DFT results

Formula; Symmetry; Theory; Theoretical smallest direct gap [eV]
Sn2Bi2Te5; #164; rSCAN; 0.600